formula & method & remark & result \\
\hline
crystalline Hf$_{3}$WC$_{4}$ on top of a-Al$_{2}$O$_{3}$, interfacial oxygen 4.5 nm⁻² & r2SCAN with HSE06 band edges & a learned potential made the glass; doubtful & Φ$_{Bp}$ 4.38 eV \\
MgS$_{0.5}$Se$_{0.4375}$Te$_{0.0625}$/In$_{0.4375}$Ga$_{0.5625}$As$_{0.8125}$P$_{0.125}$Sb$_{0.0625}$ heterojunction on a (110) InP substrate & HSE06 + spin-orbit coupling & this method failed a lab check: barrier for electrons & electron barrier from MgS$_{0.5}$Se$_{0.4375}$Te$_{0.0625}$ into In$_{0.4375}$Ga$_{0.5625}$As$_{0.8125}$P$_{0.125}$Sb$_{0.0625}$ -0.973 eV \\
Ia-3d Y3Al5O12(110) on Fm-3m LuN(100) & r2SCAN+rVV10 with HSE06 band edges & - & hole barrier from Y$_{3}$Al$_{5}$O$_{12}$ into LuN -3.02 eV; electron barrier from LuN into Y$_{3}$Al$_{5}$O$_{12}$ 2.16 eV \\
Hf on AlAs(001) & DFT-r2SCAN & - & specific interfacial energy -0.05 J m-2 \\